Simulation summary

r²SCAN ΔSCF on r²SCAN+rVV10 geometries predicts that a surface Rh atom (bonded to 9 Rh, and to 2 C of the adsorbate; 0.1 Å above the adsorbate-free surface's top heavy atom; one of 2 alike) beside intact adsorbed aniline on pristine rhodium (111) substrate (adsorbed at a surface density of 1.01 × 10¹⁴ per cm²) (remark: its lab check passed, but had no case like this) has a Rh 3d5/2 core-level binding energy relative to EF (calibrated against one experimental peak) of 307.17 eV, a Rh 3d5/2 core-level shift with respect to the substrate line of -0.05 eV, an initial-state component of the Rh 3d5/2 binding energy shift with respect to the substrate line of -0.33 eV and a screening component of the substrate-referenced rhodium 3d5/2 binding-energy shift of 0.28 eV.